DFT results

- rutile stannic oxide: HSE06@PBE computed E_gap 2.72 eV [measured: band gap = 3.7 eV (n-type)]
- MgPb4S2Se3(11-20) surface [R3m, #160], 6.2 Å thick: r2SCAN (remark: doubtful: the cells may differ in a second way, such as a distortion that only some of them made, so their differences needn't come from the stated change) computed E_gap 0.78 eV
- InGaAlP3 [Cmc2_1, #36]: HISS computed E_gap 2.56 eV
- bct elemental tin(001) surface [I4/mmm, #139], 16.9 Å thick: HSE06 computed E_gap 0.00 eV [measured: bulk Sn (α, Fd-3m): band gap = 0.0 eV (300 K)]
- La3GaSi(010) surface [P2_1/m, #11], 7.3 Å thick: HSE06 computed E_gap 0.00 eV
- Cu2ZnSiS3Te(010) surface [Cm, #8], 3.8 Å thick: HSE06 computed E_gap 2.70 eV
- Sc2Pt5Zn, (100) surface slab, thickness ≈ 8 Å, indices referred to the ordered cell: r2SCAN computed E_gap 0.00 eV
- HfAgCu4 [F-43m, #216]: PBEsol computed E_gap 0.00 eV